Simulation summary

Q: What does HSE06 on r²SCAN geometries give for 4H-SiC (P63mc) doped with indium to 1.3×10²¹ cm⁻³ (2.78% of the silicon sites) (neutral impurity under periodic boundary conditions, hexagonal-layer site surrounded by 4 C, site-symmetry group 3m, cell held at the undoped r2SCAN lattice, without spin-orbit coupling) (remark: not checked against measurements; another form is close in energy, and other methods may prefer it; its carriers are neither clearly free nor bound)?
A: The shift on doping of the lowest level into which the conduction band edge splits (minority spin) is 0.053 eV, the spectral weight of the lowest level into which the conduction band edge splits (minority spin) is 81 %, the shift on doping of the second-lowest level into which the conduction band edge splits (minority spin) is 0.248 eV and the spectral weight of the second-lowest level into which the conduction band edge splits (minority spin) is 16 %.

Task: estimate the DD-PBE0 on HSE06 geometries result for sulfur replacing oxygen in monoclinic HfO2 (charge -1, spin 1/2, on the O site with 3 Hf at a mean 2.08 Å, about C1 symmetry, nucleus: Hf with 7 O at 2.05 to 2.24 Å, 3.49 Å from the atom with the most spin) (remark: hardly checked against measurements for such a metal; the orbital term is left out, and may be large; the isotropic part lacks core polarization).
Answer: isotropic ¹⁷⁷Hf hyperfine coupling a 7.02 MHz and axial ¹⁷⁷Hf hyperfine coupling b (A∥ = a + 2b) -0.35 MHz

Task: estimate the transition-state theory on optB88-vdW//r²SCAN+rVV10 result for tricarbonyl(1,3-cyclohexadiene)ruthenium adsorbed on a full inhibitor layer of butylphosphonic acid (bound by BuPO3H2 → PC4H10O3* + ½ H2; 5.7 per nm²) on pristine Ru(0001) (at a gas pressure of 10 Pa, in a 1.57 nm² simulation cell) (remark: not checked against measurements; the reference layer relaxed to a lower form; with estimated vibrations).
Answer: log10 of the equilibrium fractional coverage by the intact molecule, ignoring reactions (250 °C) -7.8

Task: estimate the DFT (PBEsol) result for TiO2 in the rutile structure with V on 2 of the Ti sites and N on 2 of the O sites in 8 formula units (most stable of the configurations considered, sp. gr. P1, a ≤ b (ideal rutile axes), single domain at 0 K, cell fixed at its stress-free shape and volume) (remark: the same calculation in r2SCAN+rVV10 missed its lab check; the cell is polar, so this may be a frozen ferroelectric's response; undoped rutile TiO2 comes out much too soft).
Answer: permittivity between fields of ±1 MV/cm (along c) 83.8, polarization induced by 1 MV/cm (along c, in the stiffer sense) 6.07 μC/cm², energy density stored at 1 MV/cm (along c, in the stiffer sense) 2.90 J/cm³, polarization induced by 1 MV/cm (along c, in the softer sense) 8.60 μC/cm² and energy density stored at 1 MV/cm (along c, in the softer sense) 4.61 J/cm³

Task: estimate the LAK on r²SCAN geometries result for an O atom (bonded to 2 In and 1 Ga; 2.24 Å from the defect) at an O vacancy holding two H (charge 0; as two H on metals; the missing O was bonded to 2 In, 1 Ga and 1 Zn; nearest metals In at 1.8 Å, Ga at 2.1 Å, Zn at 2.4 Å, In at 2.4 Å and In at 3.4 Å) in In-Ga-Zn oxide (amorphous, 2:3:1 metal atomic ratio) (remark: such values missed their lab check; a learned potential made the glass).
Answer: quadrupole coupling C_Q of ¹⁷O 4.67 MHz

Q: What does r²SCAN+rVV10 + harmonic transition-state theory on rescaled rev-vdW-DF2 geometries and vibrations give for outward diffusion of H at the Rh(111) surface (1.8 H atoms/nm², from its most stable site 2.15 to 4.3 Å deep to that up to 2.15 Å deep, no tunneling) (remark: the slab may have a lower magnetic state)?
A: The log10 of the rate constant in s⁻¹ (200 °C) is 6.8, the log10 of the rate constant in s⁻¹ (300 °C) is 7.8 and the log10 of the rate constant in s⁻¹ (400 °C) is 8.6.

Q: What does r²SCAN+rVV10//rev-vdW-DF2 give for atomic F adlayer on W(110) (cell cross-section 1.14 nm^2)?
A: The mean formation energy per adsorbate (16.7 per nm², against F2(g)) is -4.06 eV, the mean formation energy per adsorbate (17.6 per nm², against F2(g)) is -4.02 eV and the mean formation energy per adsorbate (19.3 per nm², against F2(g)) is -3.78 eV.

Task: estimate the rev-vdW-DF2//r²SCAN+rVV10 result for the etch reaction MnCl2(s) + 2 CH4(g) → Mn(CH3)2(g) + 2 HCl(g) of bulk solid phase of MnCl2 in R-3m (remark: only r2SCAN+rVV10 has a lab check's verdict).
Answer: overall reaction energy per atom removed 6.22 eV